Computed values

Calculations on a 2D slab of Sn2TiS4Se2 [C2/m] (2 layers) with PBE+D3(BJ) yield a mean nearest-neighbour (NN) spacing of 2.530 angstrom, a geometric thickness (center to center of the outermost atoms) of 9.001 angstrom and a mean interlayer distance of 5.885 angstrom. Calculations on the neutral aluminum self-interstitial in AlGa4YN6 [Cm] (36-atom cell) with DFT (PBE) yield a calculated widest gap in the density of states around E_F of 1.115 eV and a calculated electronic gap between occupied and empty levels of 0.000 eV. With r2SCAN meta-GGA, we obtain for Co2AgNaO4 [P-1] a lattice parameter along the a axis of 2.876 angstrom, a cell parameter along the b axis of 5.006 angstrom, a unit-cell edge length c of 5.759 angstrom, a density ρ of 6.557 g/cm³, a mean nearest-neighbour (NN) spacing of 2.048 angstrom and an average bond length from Ag to its 6 closest atoms of 2.433 angstrom. Calculations on a neutral vacant platinum site (site 1 of 3) in Pt3TiSi4 [Pm] (32-atom cell) with rev-vdW-DF2 yield an electronic density of states near the Fermi level (within about 0.4 eV) of 0.479 states/eV per atom. With DFT (PBE), we obtain for the (11-20) surface plane of YLa [P3m1] (7.4 Å film) a calculated energy band gap of 0.0 eV. Experimentally, bulk YLa (phase not stated) has a band gap of 0 eV (a metal, no gap). With DFT (PBE), we obtain for the (11-20) surface plane of Si2CGe [P3m1] (5.1 Å film) a vacuum work function of 4.9 eV. With HSE06@PBE, we obtain for a 2D slab of hexagonal GaS (3 layers) an E_vac − E_CBM of 3.7 eV. Calculations on the (110) surface plane of Cr2Nb2CN [P4mm] (6.4 Å film) with DFT (PBEsol) (remark: doubtful) yield a mean nearest-neighbour (NN) spacing of 2.009 angstrom, a separation of the film's two opposite outermost atomic planes of 4.672 angstrom and a shortest nearest-neighbor distance of 1.929 angstrom.